Formula  System  Theory  Remark  Result
amorphous SiO2 with 4.1 OH per nm²  tetrakis(dimethylamido)molybdenum adsorbed on a full inhibitor layer of bis(dimethylamino)dimethylsilane (bound by SiMe2(NMe2)2 + H* → SiC4H12N* + C2H7N; 2.1 per nm²), less one molecule per cell,, 1.45 nm² cell  transition-state theory on optB88-vdW//r2SCAN+rVV10  not checked against measurements; one patch of a glass that a learned potential made; the reference layer relaxed to a lower form; the slab has a lower form; with estimated vibrations  log10 of the rate constant of molecular desorption in s⁻¹ (150 °C) 8.0; log10 of the rate constant of molecular desorption in s⁻¹ (250 °C) 10.0; log10 of the rate constant of molecular desorption in s⁻¹ (350 °C) 11.4
Cu(111) (clean surface)  (cyclopentadienyl)tris(dimethylamido)hafnium adsorbed on a full inhibitor layer of isopropanol (bound by iPrOH → C3H7O* + ½ H2; 3.4 per nm²), lateral cell area: 1.48 nm²  transition-state theory on optB88-vdW//r2SCAN+rVV10  not checked against measurements; with estimated vibrations  log10 of the rate constant of molecular desorption in s⁻¹ (150 °C) 10.1; log10 of the rate constant of molecular desorption in s⁻¹ (250 °C) 11.9; log10 of the rate constant of molecular desorption in s⁻¹ (350 °C) 13.0
(110)-oriented silicon terminated with one hydrogen per topmost surface atom  tricarbonyl(trimethylenemethane)ruthenium adsorbed, lateral cell area: 1.25 nm²  transition-state theory on optB88-vdW//r2SCAN+rVV10  not checked against measurements  log10 of the rate constant of molecular desorption in s⁻¹ (150 °C) 12.1; log10 of the rate constant of molecular desorption in s⁻¹ (250 °C) 13.0
Mo(110), with half a layer of O in threefold hollows (2×1)  bis(ethylcyclopentadienyl)ruthenium adsorbed on a full inhibitor layer of aniline (bound by aniline → C6H6N* + ½ H2; 3.9 per nm²), less one molecule per cell,, 1.82 nm² cell  transition-state theory on rev-vdW-DF2//r2SCAN+rVV10  not checked against measurements; with estimated vibrations  log10 of the rate constant of molecular desorption in s⁻¹ (150 °C) 12.2
W(110) (clean surface)  HfCl4 adsorbed on a full inhibitor layer of butanethiol (bound by BuSH → C4H9S* + ½ H2; 6.1 per nm²), less one molecule per cell,, lateral cell area: 1.48 nm²  transition-state theory on r2SCAN+rVV10  not checked against measurements; the reference layer relaxed to a lower form; with estimated vibrations  log10 of the rate constant of molecular desorption in s⁻¹ (150 °C) 12.5
pristine TiN(100)  Mo(CO)6 adsorbed on a full inhibitor layer of 1-octanethiol (bound by OctSH → C8H17S* + ½ H2; 5.6 per nm²), less one molecule per cell,, lateral cell area: 1.78 nm²  transition-state theory on rev-vdW-DF2//r2SCAN+rVV10  not checked against measurements; its electronic state is in doubt; the reference layer relaxed to a lower form; with estimated vibrations  log10 of the rate constant of molecular desorption in s⁻¹ (150 °C) 12.5
β-Si3N4(0001) with 6.0 OH and 6.0 NH per nm², carrying the product of O-H* + Mo(PhEt)2 → O-Mo(PhEt)(PhEt·H)*  H2 adsorbed, lateral cell area: 1.50 nm²  transition-state theory on rev-vdW-DF2//r2SCAN+rVV10  not checked against measurements; the reference surface relaxed to a lower form; the slab has a lower form  log10 of the rate constant of molecular desorption in s⁻¹ (150 °C) 12.9; log10 of the rate constant of molecular desorption in s⁻¹ (250 °C) 12.9; log10 of the rate constant of molecular desorption in s⁻¹ (350 °C) 12.9; log10 of the rate constant of molecular desorption in s⁻¹ (450 °C) 12.8
hydroxylated monoclinic ZrO2(-111), with 4.5 bridging OH per nm², carrying the product of O-H* + Mo(NtBu)2(NMe2)2 → O-Mo(NtBu)2(NMe2)* + HNMe2  H2 adsorbed, lateral cell area: 1.33 nm²  transition-state theory on rev-vdW-DF2//r2SCAN+rVV10  not checked against measurements  log10 of the rate constant of molecular desorption in s⁻¹ (250 °C) 13.0; log10 of the rate constant of molecular desorption in s⁻¹ (350 °C) 13.0; log10 of the rate constant of molecular desorption in s⁻¹ (450 °C) 13.0